Calculated properties

TaHfVSe₆ (P3m1), -1.5% biaxial strain in the (0001) plane; PBE+D3(BJ); volume: 20.9 Å^3/atom
InAuCs₂Br₆ (I4/mmm); MACE-MPA-0 (machine-learned potential); volume: 38.8 Å^3/atom
Ni₈PtFe₃ (Pmmm), +1.5% biaxial strain in the (001) plane; DFT (PBEsol); volume: 11.2 Å^3/atom
BaSe (Fm-3m), on the lattice of BaS; PET-OMat-S+D3(BJ) (machine-learned potential); G_Hill: 24.97 GPa; Young's modulus E in the Hill approximation: 65.43 GPa; elastic tensor component C11: 142.6 GPa; elastic tensor component C12: 14.91 GPa; elastic tensor component C44: 11.70 GPa; VRH Poisson's ratio: 0.310
CoKP₂O₇ (P1̄); PBE+U; enthalpy of formation: -2.34 eV per atom
ferrous iodide (FeI₂) (P3̄m1), +2% uniaxial strain along [11-20]; r2SCAN+rVV10; mean strain normal to the load axis: -0.478 %
ZrTiO4 (Pmmm), -1% uniaxial strain along [001]; r2SCAN meta-GGA; volume: 11.6 Å^3/atom
Cs2Li2CrO4 (P-1); PBE+U; net spin moment: 0.22 μ_B/atom
matlockite-type SrFCl (P4/nmm); r2SCAN meta-GGA; volumetric mass density: 3.966 g/cm^3; ⟨d_NN⟩: 2.698 angstrom; a: 4.128 angstrom; c-axis lattice parameter: 6.981 angstrom; average nearest-neighbor distance at the 4-coordinate Sr site: 2.495 angstrom [lab value: a = 4.126 Å (PbFCl type)]
ordered Ga₀.₅Al₀.₅N (P3m1); DFT (PBE); volume: 11.2 Å^3/atom
InGaAl2Sb4 (Cm); SCAN; enthalpy of formation: -0.19 eV per atom
SiGe₂N₄ (P2₁/m), +3% biaxial strain in the (010) plane, other dimensions held; DFT (PBEsol); computed bandgap energy: 2.12 eV
Al₄Zn (Ccce); r2SCAN meta-GGA (remark: doubtful: the k-mesh, or the interpolation on it, may be too coarse); near-Fermi-level density of states (DOS, window half-width ≈ 0.2 eV): 0.350 states/eV per atom
MgVFeO4 (Cmcm); PBE+U; a: 5.799 angstrom; b-axis length: 8.781 angstrom; c-axis lattice parameter: 6.548 angstrom
Al₄Au₄ZrBa (P4mm); MACE-MPA-0 (machine-learned potential); G_Hill: 23.22 GPa; Young's modulus E in the Hill approximation: 63.49 GPa; elastic tensor component C11: 117.0 GPa; elastic tensor component C12: 52.95 GPa; elastic tensor component C13: 71.90 GPa; elastic tensor component C33: 89.01 GPa
Ge₃N₂P₂ (Pm); DFT (PBE); enthalpy of formation: 0.20 eV per atom